First-principles data

| crystal | symmetry | method | result |
|---|---|---|---|
| Zr2PdGa2 | P4/mbm | r2SCAN | average partial charge on zirconium by Bader partitioning 1.42 e; average partial charge on palladium by Bader partitioning -1.21 e; average partial charge on gallium by Bader partitioning -0.81 e |
| Ca2Y3Se6 | C2/m | r²SCAN+rVV10 | average partial charge on calcium by Bader partitioning 1.47 e; average partial charge on yttrium by Bader partitioning 1.89 e; average partial charge on selenium by Bader partitioning -1.43 e |